Simulation summary

| crystal | symmetry | system | method | remark | result |
|---|---|---|---|---|---|
| third transition state in the aqueous cleavage of the Si-H bond of Si(GeH3)F2-H (a cluster model of SiGe) by HF2⁻ | - | 3 further explicit waters, etchant at 1 mol/L, associative path; at this point: Si-H breaks and H transfer | B3LYP-D4/C-PCM | - | length of the Si–H bond to the leaving group 1.679 Å; imag. freq. (abs. value) 817 cm-1 |
| palladium (Pd) | Fm3̄m | interstitial nitrogen atom, competing low-energy geometry, N–Pd coordination number 6, d(N–nearest ideal Pd site) = 1.96 Å | r2SCAN+rVV10 on rescaled r2SCAN geometries | not checked against measurements; run without spin, though r2SCAN would give the crystal moments | energy above the r2SCAN ground-state configuration (N coordinated by 4 Pd, ZPE not included) -0.02 eV |
| the reaction CH3NHCH2* → CH3NHCH* + H* on Ru(0001) | - | - | r2SCAN+rVV10//rev-vdW-DF2 | the same calculation in rev-vdW-DF2 missed its lab check | E_a from the adsorbed reactant 0.35 eV |
| silicon nitride wet-etch step in which water, aided by NH₃, cleaves the Si-N bond of the model cluster Si(NH₂)₃-NH₂ in aqueous solution | - | associative alternative to the lowest reaction path identified, at 1 M etchant with 3 more explicit waters | ωB97M-V/C-PCM//B3LYP-D4 | this method missed its lab check; ωB97M-V's Si-N barriers are far below those from measured etch rates | effective activation Gibbs energy at 25 °C (maximum rise above the lowest preceding minimum, reactants included) 77.6 kJ mol⁻¹ |